First-principles data

compound	system	theory	remark	electron affinity [eV]
Bi2Te2S	nanosheet	DFT (r2SCAN)	-	4.5
ZnAl2O4	sheet	DFT (PBE)	-	3.1
ordered W0.5Mo0.5S2	nanosheet	DFT (PBE)	-	4.1
molybdenum disulfide	nanosheet	DFT (LDA)	-	4.3
BiAsSe2Te	nanosheet, -1% in-plane biaxial strain	HSE03	doubtful	4.7
ordered SnS1.25Se0.75	nanosheet, +2.4% in-plane biaxial strain	PBEsol+D3	doubtful	5.4
HfZrSe3Te	nanosheet, -0.5% in-plane biaxial strain	DFT (r2SCAN)	-	5.0
tungsten ditelluride	nanosheet	DFT (r2SCAN)	-	3.7
SbInSe2Te	nanosheet, +1% in-plane biaxial strain	PBE+D3	-	5.0
ZnSnCl6	nanosheet	HSE06@PBE	-	4.4
GeSSe	sheet	DFT (PBE)	doubtful	5.5
PtSSe	nanosheet, +3% in-plane biaxial strain	DFT (PBE)	-	4.6
ordered GaSe0.5S0.5	nanosheet	HSE06@PBE	doubtful	3.3
ordered GeSe0.25S1.75	nanosheet, constrained to the Sn4SeS7 lattice	DFT (PBEsol)	doubtful	6.0
ordered AlSe0.5S0.5	nanosheet	DFT (PBEsol)	-	4.1
ordered GeS0.5Se0.5	nanosheet	DFT (PBEsol)	-	3.4
CuF2	sheet	DFT (PBE)	-	6.9
tin disulfide	nanosheet	DFT (PBEsol)	-	5.2
Hf3S5Se	nanosheet	SCAN	-	5.1
In3GaSe3S	sheet	MS2	doubtful	4.4
GaSe	sheet, +1.6% biaxial strain in its plane	HSE06@PBE	-	3.7
CaZnCl4	nanosheet	r²SCAN+D3(BJ)	-	3.4
ZrTe2I2	nanosheet	hybrid DFT (HSE06)	-	4.1
Ga4Se3S	sheet, +0.5% biaxial strain in its plane	DFT (PBEsol)	-	3.9